Simulation summary

With DFT (r2SCAN), we obtain for a Zn atom (bonded to 4 O; 2.42 Å from the defect) at interstitial H (charge -1; as a hydroxyl; nearest metals Zn at 2.4 Å, Zn at 2.4 Å, Zn at 2.4 Å, Zn at 2.4 Å and In at 2.5 Å) in amorphous indium-zinc oxide (1:2 In:Zn) (remark: not checked against measurements; a learned potential made the glass; it may ionize in a larger cell; metals trap two of the electrons, and in HSE06 such forms are almost never as stable as charge +1; without the cell's charged background, about 0.2 eV higher per unit of positive charge; with the core hole its sign may differ) an initial-state Zn 1s binding-energy shift (relative to its element's mean in the defect-free film) of -0.24 eV and an initial-state Zn 1s binding-energy shift (relative to the same atom without the defect) of 0.19 eV. Calculations on cleavage along the (10-11) plane of aluminum(III) oxide (#167) (corundum-type structure, with a stepped cut in a cell of 5.13 × 8.46 Å at 95°) with DFT (r2SCAN) (remark: not checked against measurements) yield a relaxed work of separation (both faces together, for the lowest structure found in r2SCAN) of 4.62 J/m². With r2SCAN-D4 on a saddle from the learned potential OrbMol-v2, we obtain for the metathesis reaction WOF4 + TiCl4 → WOClF3 + TiCl3F in the gas phase (remark: not checked against measurements; DFT didn't confirm this saddle) a transition-state electronic energy relative to the separated reactants (singlet path, step 2 of 2) of -19.3 kJ/mol. With HSE06 at r2SCAN's lattice, we obtain for N_O-Mg_Hf in hafnium zirconate (#7) (polar orthorhombic phase, Hf and Zr in alternate (001) planes, charge +3, at a 3-fold site of O, C1 symmetry, local vibrational mode: the 3rd highest of 3) (remark: its lab check passed, but had no case like this) a harmonic wavenumber of 891 cm-1. With HISS, we obtain for a germanium monovacancy near the interface of HfO2 with the (001) face of germanium (Ge side of interface 1 (upper Ge(001) face adjoining HfO2), depth 7.5 Å, site with 4 Ge neighbors) (remark: one site in one model; not converged with the cell's size; an unsure charge correction; the same calculation in HSE06 missed its lab check) an effective correlation energy U (charge -3) of 0.39 eV. Calculations on Ag_i in alpha-gallium sesquioxide (#167) (each chemical potential set to the energy per atom of the pure element) with r2SCAN with HSE06 band edges (remark: a lower state may be missing; not checked against measurements) yield a formation energy with Fermi level in mid gap of 5.33 eV and a most stable charge with Fermi level in mid gap of 1 e. With DFT (r2SCAN), we obtain for an O atom (bonded to 1 In and 2 Ga; 2.71 Å from the defect) at an O vacancy with one H 2.7 Å away (charge -1; as H on metal; the missing O was bonded to 1 In, 1 Ga and 1 Zn; the metals nearest to the vacant site are Zn at 1.8 Å, In at 1.8 Å, In at 2.8 Å, In at 2.9 Å and Ga at 3.1 Å) in amorphous phase of In-Ga-Zn-O with 4:2:3 cation stoichiometry (remark: such values missed their lab check; a learned potential made the glass; metals trap two of the electrons, and in HSE06 such forms are almost never as stable as charge +1) a quadrupole coupling C_Q of ¹⁷O of -4.19 MHz and a field-gradient asymmetry η of 0.77. Calculations on v_Y-N_O in C-type yttrium sesquioxide (charge +4, C1 symmetry, local vibrational mode: the highest of 6, mainly a stretch of O-N) with DFT (r2SCAN) (remark: its lab check passed, but had no case like this) yield an isotope shift of the harmonic wavenumber (¹⁵N in place of ¹⁴N at the defect's N) of -34.2 cm-1 and an isotope shift of the harmonic wavenumber (¹⁸O in place of ¹⁶O at an O 1.24 Å from the defect's N) of -17.3 cm-1. Calculations on Cp–SiI bond breaking, cyclo[CH(SiI)CHCHCHCH]* → (Cp)* + SiI*, on Ni/Si-terminated NiSi (010) (lattice parameters b < a < c) with optB88-vdW//rev-vdW-DF2 (remark: the same calculation in rev-vdW-DF2 missed its lab check) yield an activation barrier from the adsorbed reactant of 0.66 eV. With hybrid DFT (HSE06), we obtain for a regular O atom (as a self-trapping site) near the interface of amorphous Al2O3 on amorphous InGa3Zn2O8 (within a-Al2O3, 3.8 Å beyond interface 2, first shell of 2 Al) (remark: one site in one model) a net spin moment (charge state +1) of 1 μB and a largest Hirshfeld spin of one atom, on O (charge state +1) of 0.78 μB. Calculations on [TiF(OH)3(H2O)2]- in aqueous media (distorted octahedral, S = 1/2) with B3LYP-D4/C-PCM with no outer waters yield a highest harmonic wavenumber of 3842 cm-1. Calculations on a ferroelectric Pca2_1 ZrO2(001) film sandwiched between Mo(110) electrodes under short-circuit conditions (8 cation planes thick, bcc Mo strained to fit the film, abrupt single-domain model, polarization counted from cubic fluorite, with 1/2 O added and 1/2 H added for each outermost cation at its top interface, polarized toward the top interface) with PBEsol on r2SCAN+rVV10 geometries (remark: not checked against measurements; includes any change in the interface's reconstruction) yield an energy change from the stoichiometric interface (relative to O2 and H2 at 0 K, uncorrected) of -4.58 eV per OH added. Calculations on a shorted capacitor of polar (Pca21) HfO2 (001) between Ru(0001) electrodes (8 cation planes thick, hcp Ru strained to fit the film, abrupt single-domain model, polarization counted from cubic fluorite, polarized from bottom to top, with one O moved from the film's outermost layer into the electrode at the top interface, one per 79 Å², neutral cell) with r2SCAN+rVV10 (remark: not checked against measurements; the electrode is strained by up to 6.4%) yield a number of electrons that the defect gives the bottom electrode's own atoms (Bader) of 0.05, a number of electrons that the defect gives the top electrode's own atoms (Bader) of -0.24, a Bader charge of the moved O of -0.94 e and a depth of the moved O past the electrode's first metal plane of 0.68 Å. Calculations on vacancy-mediated migration of cadmium in molybdenum hemicarbide (#60) (substituting for Mo, with an Mo vacancy partner, cell setting a < c < b, rich conditions bounded by the elemental phases or by spontaneous vacancy formation, other compounds neglected) with optB86b-vdW on r2SCAN geometries (remark: the same calculation in r2SCAN missed its lab check; diffusion in real samples may be far faster) yield an activation energy of diffusion with equilibrium vacancies (Mo-rich) of 5.24 eV and an activation energy of diffusion with equilibrium vacancies (C-rich) of 4.96 eV. With r2SCAN+rVV10, we obtain for monolayer MoS2, after adsorbing 5.7 H per nm² (1.40 nm² cell) (remark: a rebuilt layer, which a real surface needn't reach; its electronic state is in doubt) a mean Bader charge before the modification (lifted surface S bonded to 1 H of the added atoms) of -0.66 e and a mean Bader charge after the modification (lifted surface S bonded to 1 H of the added atoms) of 0.03 e. With LAK on r2SCAN geometries, we obtain for an O atom (bonded to 3 In; 2.96 Å from the defect) at an O vacancy holding two H (charge +2; as one H on metal and a hydroxyl; the missing O was bonded to 1 In and 2 Ga; nearest metals Ga at 1.9 Å, Ga at 2.2 Å, In at 2.8 Å, In at 3.4 Å and In at 3.5 Å) in amorphous phase of In-Ga-Zn-O with 3:1:1 cation stoichiometry (remark: such values missed their lab check; a learned potential made the glass) a quadrupole coupling C_Q of ¹⁷O of 4.83 MHz. With DFT (r2SCAN), we obtain for an O atom (bonded to 4 In; 3.75 Å from the defect) at an O vacancy (charge 0; the missing O was bonded to 1 In, 1 Ga and 1 Zn; nearest metals Ga at 1.7 Å, Zn at 1.8 Å, Zn at 2.6 Å, In at 2.9 Å and Ga at 3.7 Å) in amorphous In-Ga-Zn oxide (In:Ga:Zn = 2:1:2) (remark: not checked against measurements; a learned potential made the glass; with the core hole its sign may differ) an initial-state O 1s binding-energy shift (relative to its element's mean in the defect-free film) of -0.11 eV and an initial-state O 1s binding-energy shift (relative to the same atom without the defect) of -0.06 eV. With r2SCAN+rVV10 on r2SCAN geometries, we obtain for an additional W atom in organosilicate glass (SiCOH) with a 25% fraction of CH2 bridging groups (charge: +1, configurational average over supercells) (remark: not checked against measurements; the glass is a bond-switching model; a lower path may be missing; an electronic state is unsure; a saddle is unconfirmed) a barrier to migrate 10 Å from its lowest site of 4.25 eV. With DFT (r2SCAN), we obtain for an O atom (bonded to 3 In; 2.85 Å from the defect) at an O vacancy holding two H (charge +2; as one H on metal and a hydroxyl; the missing O was bonded to 3 In; nearest metals In at 2.1 Å, In at 2.1 Å, In at 2.2 Å, In at 3.0 Å and In at 3.5 Å) in amorphous phase of In-Ga-Zn-O with 4:1:1 cation stoichiometry (remark: such values missed their lab check; a learned potential made the glass; the structure isn't a minimum in HSE06; the sign means little, as η is near 1) a quadrupole coupling C_Q of ¹⁷O of 3.55 MHz and a field-gradient asymmetry η of 0.93. With r2SCAN molecular dynamics, we obtain for one impact of a neutral 5 eV F atom on bare W(110) slab (0 K slab, normal-incidence trajectory whose line lies 0.87 Å from one W at the top and 0.84 Å from another W 2.1 Å under the top) (remark: one trajectory, not a mean) a greatest depth of the F (below the host's highest atom, negative above it) of -1.11 Å, a closest approach of the projectile to any W atom of 1.46 Å and a greatest recoil energy of any of the slab's W atoms of 1.55 eV. Calculations on HfO2 (polar orthorhombic, No. 29) doped with Sc and V on 9.38% and 9.38% of the cation sites respectively (fully relaxed, one Hf26Sc3V3O64 SQS, uniform shift-across (SA) switching path through Pbcm, O passing through the cation planes) with r2SCAN+rVV10 (remark: this method missed its lab check; real films switch at far lower fields) yield an intrinsic coercive field from the path's steepest slope (forward) of 14.4 MV/cm and an intrinsic coercive field from the path's steepest slope (backward) of 13.0 MV/cm. Calculations on one impact of a neutral 25 eV Ar atom on bare Cu(111) plus 9.1 Cl/nm² (perpendicular impact 0.1 Å from the middle of the biggest gap between the top atoms, trajectory 0.09 Å from Cu 0.5 Å under the top and 1.39 Å from Cu 2.5 Å under the top, substrate T = 0 K) with r2SCAN molecular dynamics (remark: the total energy wasn't well conserved; one trajectory, not a mean) yield a greatest recoil energy of any of the slab's Cu atoms of 18.35 eV and a greatest recoil energy of any of the slab's Cl atoms of 0.13 eV. Calculations on Al(CH3CH(CH2)CH3)3Cl(ad) → Al(CH3CH(CH2)CH3)3(ad) + Cl(ad) on Ni2Al3(10-11) (Al-terminated) with optB88-vdW//rev-vdW-DF2 (remark: this method puts whole depositions too far uphill) yield a reaction energy (each species adsorbed separately) of -0.10 eV. Calculations on the reaction SnBr2* + 2 F* → Sn vacancy + SnF2Br2(g) at a top Sn atom (originally bonded to 6 F) on SnF4(001) (surface area of 1.65 nm² per cell) with HSE06-D3(BJ)//r2SCAN+rVV10 (remark: not checked against measurements; a state may be metastable) yield a desorption energy of the etch product of 2.92 eV.